Simulation summary

| compound | case | functional | remark | dNN of Ir [Å] |
|---|---|---|---|---|
| one Ir atom dissolved in the fluorosilicate dielectric (SiOF) with 7% F | in the +1 charge state, mean over the most stable site of each cell | r²SCAN | this method missed its lab check; the glass is a bond-switching model | 2.10 |